Calculated properties

We ran r2SCAN on Ga3In2P2As3 [#44] (+2% biaxial strain in (001), no Poisson relaxation) and found that its elastic strain energy is 8.991 meV/atom and its ⟨σ∥⟩ (tension positive) is 2.882 GPa. We ran LDA on Pt3Ti2 [#12] (remark: doubtful: it includes the strain energy of another functional's geometry) and found that its E_form is -0.9 eV atom⁻¹.